ZrTi2NiPd3As4 (space group Pm); r²SCAN; number of 4d electrons per palladium atom in filled states 9.1; normalized first moment of the occupied Pd 4d projected density of states about EF -3.93 eV; number of 4s electrons per arsenic atom in filled states 1.6; normalized first moment of the occupied As 4s projected density of states about EF -12.07 eV; number of 4p electrons per arsenic atom in filled states 3.8; normalized first moment of the occupied As 4p projected density of states about EF -4.20 eV
C20H10O2 (space group C2/c); r²SCAN+rVV10; number of 2p electrons per carbon atom in filled states 2.6; occupied C 2p band centre relative to the VBM -5.73 eV; number of 1s electrons per hydrogen atom in filled states 0.7; occupied H 1s band centre relative to the VBM -6.74 eV; number of 2p electrons per oxygen atom in filled states 4.0; occupied O 2p band centre relative to the VBM -6.16 eV
tetragonal Cd₂Cs₃Br₅Cl₂ (space group I4/mmm); r²SCAN+rVV10; number of 5p electrons per cesium atom in filled states 6.0; occupied Cs 5p band centre relative to the VBM -6.55 eV; number of 4d electrons per cadmium atom in filled states 10; occupied Cd 4d band centre relative to the VBM -7.13 eV; number of 4p electrons per bromine atom in filled states 5.7; occupied Br 4p band centre relative to the VBM -1.14 eV
triclinic C₉H₁₄N₃O₁₀S₃Tb (space group P1̄); r²SCAN+rVV10; number of 2p electrons per nitrogen atom in filled states 3.6; occupied N 2p band centre relative to the VBM -3.55 eV; number of 1s electrons per hydrogen atom in filled states 0.5; occupied H 1s band centre relative to the VBM -6.03 eV; number of 5d electrons per terbium atom in filled states 1.1; occupied Tb 5d band centre relative to the VBM -4.20 eV
orthorhombic SnNaCs₂Sb₂ (space group Ibam); r²SCAN+rVV10; number of 5p electrons per cesium atom in filled states 6.0; normalized first moment of the occupied Cs 5p projected density of states about EF -10.23 eV; number of 5s electrons per tin atom in filled states 1.7; normalized first moment of the occupied Sn 5s projected density of states about EF -7.12 eV; number of 5p electrons per tin atom in filled states 2.3; number of 5s electrons per antimony atom in filled states 1.7
monoclinic C₁₁H₁₃Cl₂N₃O₈ (space group P2₁); r²SCAN+rVV10; number of 2p electrons per nitrogen atom in filled states 3.6; occupied N 2p band centre relative to the VBM -6.64 eV; number of 3p electrons per chlorine atom in filled states 1.4; occupied Cl 3p band centre relative to the VBM -8.29 eV
monoclinic PuCeNa₂S₄ (space group P2/m); r²SCAN; number of 5d electrons per cerium atom in filled states 1.7; number of 4f electrons per cerium atom in filled states 1.2; occupied Ce 4f band centre relative to the VBM -0.29 eV; number of 6d electrons per plutonium atom in filled states 2.0; number of 5f electrons per plutonium atom in filled states 5.3; occupied Pu 5f band centre relative to the VBM -1.17 eV
NaCrPuO6 (space group C2/c); r²SCAN+U; number of 3d electrons per chromium atom in filled states 3.9; occupied Cr 3d band centre relative to the VBM -4.99 eV; number of 6d electrons per plutonium atom in filled states 1.4; occupied Pu 6d band centre relative to the VBM -3.83 eV; number of 5f electrons per plutonium atom in filled states 5.1; occupied Pu 5f band centre relative to the VBM -0.98 eV
hexagonal potassium trichloronickelate(II) (KNiCl₃) (space group P6₃cm); r²SCAN+U; number of 3p electrons per potassium atom in filled states 6.0; occupied K 3p band centre relative to the VBM -11.81 eV; number of 3d electrons per nickel atom in filled states 8.3; occupied Ni 3d band centre relative to the VBM -2.92 eV; number of 3p electrons per chlorine atom in filled states 5.6; occupied Cl 3p band centre relative to the VBM -1.67 eV
orthorhombic ZnAg₇Mg₂Sb₂ (space group Cmmm); r²SCAN; number of 4d electrons per silver atom in filled states 9.9; normalized first moment of the occupied Ag 4d projected density of states about EF -4.91 eV; number of 3d electrons per zinc atom in filled states 10; normalized first moment of the occupied Zn 3d projected density of states about EF -7.57 eV; number of 5s electrons per antimony atom in filled states 1.8; normalized first moment of the occupied Sb 5s projected density of states about EF -9.41 eV
triclinic CaFe(NO)(CN)₅·4H₂O (space group P1̄); r²SCAN+rVV10; number of 3d electrons per iron atom in filled states 6.6; occupied Fe 3d band centre relative to the VBM -2.08 eV; number of 2p electrons per carbon atom in filled states 2.5; occupied C 2p band centre relative to the VBM -2.97 eV; number of 2p electrons per oxygen atom in filled states 4.8; occupied O 2p band centre relative to the VBM -4.01 eV
orthorhombic Bi₂BaO₆ (space group Fddd); r²SCAN; number of 2p electrons per oxygen atom in filled states 5.0; occupied O 2p band centre relative to the VBM -1.55 eV